KErO2 (R-3m): calculated and measured properties

Lattice constant a
- calculated, PBEsol: 3.422 Å
- lab: 3.43 Å (α-NaFeO2 type, X-ray powder diffraction)